First-principles data

PBE+D3(BJ) predicts that a neutral Te interstitial in BiSbSeTe2 (R3m) (35-atom cell) has a maximum host-atom displacement Δr_max of 1.182 Å.
DFT (r2SCAN) predicts that nitrogen replacing oxygen (site 1 of 3) in HfGe3O8 (Cmmm, #65) (with 12.5% nitrogen) has a total spin moment ms of the cell of 1 μB.
DFT (r2SCAN) gives a nanosheet of Zn3CoBr8 a maximum local spin moment of 2.593 μB.
DFT (r2SCAN) gives the (001) facet of face-centered cubic Li (thickness t = 17.2 Å) (remark: doubtful: it includes the strain energy of another functional's geometry) a surface energy γ of 0.50 J m-2.
DFT (PBEsol) predicts that Ta3Mn3Sn2 (P-6m2, #187) has a density of states within about 0.4 eV of the Fermi energy of 0.922 states/eV per atom, a spin polarisation of the electronic states near the Fermi level of -3.53 % and a maximum local spin moment of 1.814 μB.
DFT (PBEsol) predicts that the (100) surface of VReSi4 (C2/m) (11.6 Å film) (remark: doubtful: it includes the strain energy of another functional's geometry) has a surface energy γ of 2.66 J m-2.
PET-OMat-S (machine-learned potential) predicts that SiGeC2 (Cm, #8) has a ΔE_mix vs. P63mc SiC and P63mc GeC of 1.580 meV atom⁻¹.
PBE+D3(BJ) predicts that a nanosheet of In3GaSe4 (Pm, #6) (1L) has an enthalpy of formation of -0.42 eV per atom.
WC predicts that neutral antisite aluminum on the gallium sublattice in GaAl3As4 (P2/m, #10) (32-atom simulation cell, with respect to the elemental phases) (remark: doubtful: it includes the strain energy of another functional's geometry) has a formation energy of -0.60 eV.
RPBE gives the (010) facet of TaNb3O8 (Cmmm, #65) (thickness t = 7.0 Å) a density of states within about 0.2 eV of the Fermi energy of 0.556 states/eV per atom.
PBE+D4 gives the (111) facet of Au (Fm-3m, #225) (thickness t = 14.2 Å) a density of states within about 0.2 eV of the Fermi energy of 0.300 states/eV per atom.
WC gives aluminum replacing silicon in GeSiN2O (Cm, #8) (1-in-6 replacement) a total spin moment ms of the cell of 0.986 μB and a maximum local spin moment of 0.232 μB.
rev-vdW-DF2 predicts that WMoS3Te (Pm, #6) has a mean atomic volume of 20.0 Å3/atom.
DFT (PBEsol) predicts that EuAg2Au3 (P6/mmm, #191) has a maximum local spin moment of 6.580 μB and a ΔE_mix vs. P6/mmm EuAu5 and P6/mmm EuAg5 of -12.51 meV atom⁻¹.
DFT (r2SCAN) predicts that the (110) facet of cubic BAs (F-43m, #216) (thickness t = 5.1 Å) has a surface energy γ of 1.64 J m-2.
DFT (r2SCAN) predicts that SnPbPBr (P2/m, #10) has an enthalpy of formation of -0.40 eV per atom.